Simulation summary

* O segregant at the Σ3 (111)[1-10] STGB in bcc Ta, substituted for the most compressed Ta atom, one solute atom per 0.76 nm² of grain boundary: r2SCAN (remark: this method missed its lab check; the solute relaxes over 1 Å off that site) energy of the segregated solute minus that of the solute on an interstitial site in bulk Ta -0.02 eV